Formula	Space group	Functional	Result	experiment
A-site-ordered spinel CuInCr4S8	-	r²SCAN	mass per unit volume 4.17 g cm⁻³; energy relative to competing phases -42 meV per atom; crystal binding energy relative to isolated atoms 4.11 eV/atom	-
layered LiVO2	R-3m	r²SCAN+U+rVV10	mass per unit volume 4.22 g cm⁻³; energy relative to competing phases -50 meV per atom	density = 4.4 g/cm³
KLaTeS	R-3m	r²SCAN+rVV10	mass per unit volume 4.22 g cm⁻³; energy relative to competing phases 32 meV per atom; crystal binding energy relative to isolated atoms 4.63 eV/atom	-
Mn9O10	P2	r²SCAN+U	mass per unit volume 4.25 g cm⁻³; energy relative to competing phases 142 meV per atom	-
Ca7LaRu	Cmcm	r²SCAN	mass per unit volume 2.46 g cm⁻³; energy relative to competing phases 2 meV per atom; crystal binding energy relative to isolated atoms 2.82 eV/atom; electronic DOS g(E_F) 0.92 per eV per atom	-
Dy5Tl3	P63/mcm	GGA-PBE	mass per unit volume 10.09 g cm⁻³; energy relative to competing phases 13 meV per atom; electronic DOS g(E_F) 1.30 per eV per atom	-
Rb3FeO5	I4/mcm	r²SCAN	mass per unit volume 3.81 g cm⁻³; crystal binding energy relative to isolated atoms 3.74 eV/atom	-
Cs3AlS3	C2/m	r²SCAN	mass per unit volume 3.51 g cm⁻³; energy relative to competing phases -34 meV per atom; crystal binding energy relative to isolated atoms 3.57 eV/atom	-